DFT results

TiNbMoAl2 in P-1, no. 2 by r2SCAN meta-GGA -> maximum first-shell bond length around aluminum 3.157 Å
ScAl4N5 in Immm, no. 71 by r2SCAN meta-GGA -> maximum first-shell bond length around aluminum 2.102 Å
Ga4AlAs3Sb2 in Imm2, no. 44, at 2 GPa by HSE06 hybrid DFT -> maximum first-shell bond length around aluminum 2.460 Å, volume strain ε_V -2.878 %
Ag5Al4 in Immm, no. 71, +1.2% (010) biaxial strain by r2SCAN meta-GGA -> maximum first-shell bond length around aluminum 2.967 Å, out-of-plane strain normal to (010) -1.729 %
InAl5As5Sb in Cm, no. 8, uniaxially strained by +1.6% along [010] by HSE06 hybrid DFT -> maximum first-shell bond length around aluminum 2.649 Å, mean transverse strain ε_trans -0.397 %
FeAlSi2 in Cmcm, no. 63 by r2SCAN meta-GGA -> maximum first-shell bond length around aluminum 2.859 Å
Ti6W5Al in Immm, no. 71 by r2SCAN meta-GGA -> maximum first-shell bond length around aluminum 3.186 Å
CePd2Al3In5 in Cm, no. 8, -3% (100) biaxial strain by DFT (PBEsol) -> maximum first-shell bond length around aluminum 2.989 Å, out-of-plane strain normal to (100) 3.710 %
Na2Al2As3 in P21/c, +1.2% biaxial strain in the (010) plane by HSE06 hybrid DFT -> maximum first-shell bond length around aluminum 2.577 Å, out-of-plane strain normal to (010) -0.525 %
AlB2N3 in Cm, at 1.5 GPa by r2SCAN+rVV10 -> maximum first-shell bond length around aluminum 1.962 Å, volume strain ε_V -1.706 %
Ba3Al2In4 in C2/m, no. 12, at 6 GPa by r2SCAN meta-GGA -> maximum first-shell bond length around aluminum 3.007 Å, volume strain ε_V -12.32 %
GaInAl2N4 in C2/m, no. 12, uniaxially strained by +0.75% along [001] by HSE06 hybrid DFT -> maximum first-shell bond length around aluminum 2.196 Å, mean transverse strain ε_trans -0.168 %
Mo2Co3Al in Cmmm, no. 65, at 6 GPa by r2SCAN meta-GGA -> maximum first-shell bond length around aluminum 2.682 Å, volume strain ε_V -2.284 %
Rb2Al2Se3S in P1, no. 1, at 2 GPa by HSE06 hybrid DFT -> maximum first-shell bond length around aluminum 2.383 Å, volume strain ε_V -10.77 %
Al6Te7Se in Pm, no. 6, at 2 GPa by r2SCAN+D3(BJ) -> maximum first-shell bond length around aluminum 3.136 Å, volume strain ε_V -5.849 %
Co5Al7 in Amm2, no. 38 by DFT (PBEsol) -> maximum first-shell bond length around aluminum 2.877 Å
In2Al3PAs4 in Imm2, no. 44, +2% (001) biaxial strain by DFT (PBEsol) -> maximum first-shell bond length around aluminum 2.495 Å, out-of-plane strain normal to (001) -2.225 %
LaZn2GaAl in Imm2, +1% biaxial strain in the (001) plane by r2SCAN meta-GGA -> maximum first-shell bond length around aluminum 2.613 Å, out-of-plane strain normal to (001) -1.032 %
ScInAl2N4 in Cmmm, no. 65, at 1.5 GPa by HSE06 hybrid DFT -> maximum first-shell bond length around aluminum 2.174 Å, volume strain ε_V -0.642 %
Ru3Pd3Al5Sn in Cmm2, no. 35 by r2SCAN meta-GGA -> maximum first-shell bond length around aluminum 3.214 Å
Ga2Al4N3P3 in Cm, no. 8, +1% (100) biaxial strain by HSE06 hybrid DFT -> maximum first-shell bond length around aluminum 2.017 Å, out-of-plane strain normal to (100) -0.672 %
Ti2MoWAg6Al6 in Fmmm, no. 69, uniaxially strained by +1.2% along [010] by DFT (PBEsol) -> maximum first-shell bond length around aluminum 2.913 Å, mean transverse strain ε_trans -0.408 %
La4Y3AlO12 in P-1, no. 2, +2.4% (100) biaxial strain by r2SCAN meta-GGA -> maximum first-shell bond length around aluminum 2.076 Å, out-of-plane strain normal to (100) -2.201 %
C6H18AlCl3N2 in Pnma, no. 62, uniaxially strained by +2% along [100] by HSE06+D3 -> maximum first-shell bond length around aluminum 2.185 Å, mean transverse strain ε_trans -0.648 %
AlO in Imm2, -3% biaxial strain in the (010) plane by HSE06 hybrid DFT -> maximum first-shell bond length around aluminum 1.788 Å, out-of-plane strain normal to (010) 2.497 %
Al2PAs in R3m, no. 160, -0.8% (10-10) biaxial strain by HSE06 hybrid DFT -> maximum first-shell bond length around aluminum 2.441 Å, out-of-plane strain normal to (10-10) 0.527 %
GaAl3As2P2 in Pm, no. 6, uniaxially strained by -3% along [010] by r2SCAN meta-GGA -> maximum first-shell bond length around aluminum 2.451 Å, mean transverse strain ε_trans 0.695 %
Lu2AlNbO7 in Cm, no. 8, -0.8% (001) biaxial strain by r2SCAN meta-GGA -> maximum first-shell bond length around aluminum 1.805 Å, out-of-plane strain normal to (001) 0.840 %
IrCoRhAl4 in Amm2, no. 38, +2% (001) biaxial strain by r2SCAN meta-GGA -> maximum first-shell bond length around aluminum 3.130 Å, out-of-plane strain normal to (001) -1.193 %
Ga6AlBN4As4 in P1 by r2SCAN meta-GGA -> maximum first-shell bond length around aluminum 1.857 Å
Al2W2O7 in C2/m, at 5 GPa by r2SCAN meta-GGA -> maximum first-shell bond length around aluminum 1.833 Å, volume strain ε_V -3.091 %
Ga2Al3P5 in Cm, -1.5% uniaxial strain along [100] by r2SCAN meta-GGA -> maximum first-shell bond length around aluminum 2.364 Å, mean transverse strain ε_trans 0.313 %